| crystal | symmetry | method | ⟨dNN⟩ (Li site, 2-fold coordination) [Å] |
|---|---|---|---|
| LiP3O8 | C2/m | DFT-r2SCAN | 1.838 |